DFT (r2SCAN) predicts that F impurity at the Sigma 11 (113) symmetric tilt boundary about [1-10] in fcc Al (A = 0.93 nm² per solute) (remark: not checked against measurements) has a free-surface segregation energy from its most stable form, off the lattice sites beside an empty Al site, in bulk Al (negative if bound) (solute at its most stable site on either fracture surface) of -1.97 eV.